Formula & Space group & Case & Functional & Remark & Result \\
\hline
cubic yttrium oxide & Ia-3 & F at the O position (FO) & DD-RSH-CAM & - & closest fluorine–yttrium distance, charge state +1 2.36 Å; magnitude of the F displacement from its lattice site for defect charge +1 0.05 Å; closest fluorine–yttrium distance, charge state 0 2.34 Å; magnitude of the F displacement from its lattice site for defect charge 0 0.07 Å; closest fluorine–yttrium distance, charge state -1 2.24 Å; magnitude of the F displacement from its lattice site for defect charge -1 0.31 Å \\
silanol-terminated SiO2 (α-cristobalite, (101) face) with 4.9 single ≡Si–OH sites per nm² & - & surface O atom (bonded to Si, and to Mo of the adsorbate; 0.4 Å below the adsorbate-free surface's top heavy atom) beside the adsorbed product of the step O-MoCl4* + AlHMe2 → O-MoHCl3* + AlMe2Cl (earlier: MoCl5 binds at O-H and loses Cl as HCl), coverage 0.61 per nm² & r2SCAN ΔSCF on r2SCAN+rVV10 geometries & its lab check passed, but had no case like this; the product may have lower forms & O 1s XPS binding energy referred to the vacuum level of the surface before adsorption and calibrated to a single measured peak 538.58 eV; O 1s binding energy shift relative to the substrate peak 0.61 eV; O 1s core-level shift excluding final-state screening, relative to the same line of the substrate 1.77 eV; ΔBE_final(O 1s) vs. substrate peak -1.16 eV \\
unsupported 6-cation-layer Hf0.5Zr0.5O2 (100) slab cleaved from the monoclinic P21/c phase & - & Hf and Zr in alternate planes, with 2 × (O replaced by NH) on each face per 27 Å² cell & one-shot HSE06 on r2SCAN+rVV10 orbitals and geometries & not checked against measurements; sensitive to the arrangement of H & shift in bulk-based ionization potential from the bare-slab value (averaged over both surfaces) -1.68 eV \\
InGaZnO4 (R3m) with Ge on 11.1% of the In sites (1.4×10²¹ cm⁻³) & - & crystal with Ga and Zn in separate layers, periodic array of neutral dopants, at the undoped r2SCAN lattice, no spin-orbit coupling & TASK on r2SCAN geometries & not checked against measurements & EF − EC (rigid-band approximation, undoped host at the same electron concentration) 1.249 eV; N(EF) of the undoped host with rigid bands filled to the same electron concentration 2.1e+21 per eV per cm³ \\